Calculated properties

crystal, system, method, remark, result
F/Si(100)-(2×1) with F-Si-Si-F dimers, "etch step F2(g) → F (on a further Si) + F (on the site's neighbour Si and a further Si), with the surface's Si-Si parted (the first reaction of F2 near the C-Si back bond of (*Si)2CF2; once the site has reacted with 1 F2; C in place of the reacting Si atom), cell area 1.18 nm²", rev-vdW-DF2//r²SCAN+rVV10, not checked against measurements, adsorption energy of the pre-reaction complex (negative if exothermic) -0.10 eV; product energy relative to the separated reactants -5.94 eV
α-cristobalite SiO2(101) surface with a single-silanol density of 4.9 nm⁻², "reaction Hf-O-H* + Ti(OMe)4 → Hf-O-Ti(OMe)3* + MeOH (next cycle's ligand exchange; following O-H* + HfCl4 → O-HfCl3* + HCl and then O-HfCl3* + H2O → O-HfCl2(OH)* + HCl and then O-HfCl2(OH)* + H2O → O-HfCl(OH)2* + HCl and then O-HfCl(OH)2* + H2O → O-Hf(OH)3* + HCl; the grafted Hf is bonded to one O and one OH of the surface), 1.63 nm² supercell", RPBE//r²SCAN+rVV10, not checked against measurements, "precursor-state adsorption energy before reaction (negative = bound) -0.49 eV; reaction energy from separated reactants to separated products -0.13 eV; reaction energy from separated reactants to adsorbed products, before desorption -0.36 eV; ΔE_des of the gaseous product 0.23 eV"
clean silicon (001) 2×1 surface with one germanium atom just beneath the site, "reaction GeH4(g) → GeH3* + H* (dissociative adsorption) at the two atoms of one dimer (bare Si and bare Si), 2.36 nm² supercell", HSE06-D3(BJ)//r²SCAN+rVV10, not checked against measurements, precursor-state adsorption energy before reaction (negative = bound) -0.55 eV; reaction energy from separated reactants to product -2.47 eV
β-Si3N4(0001) with 6.0 NH2 and 6.0 NH per nm², "etch step (*N)2(*NH)Si(OH) + HF(g) → (*N)2(*NH)SiF + H2O(g) (HF replacing OH), 1.50 nm² cell", HSE06-D3(BJ)//r²SCAN+rVV10, not checked against measurements, adsorption energy of the pre-reaction complex (negative if exothermic) -0.67 eV; reaction energy from separated reactants to separated products -0.21 eV; reaction energy from separated reactants to adsorbed products -0.69 eV; E_des of the gaseous product 0.48 eV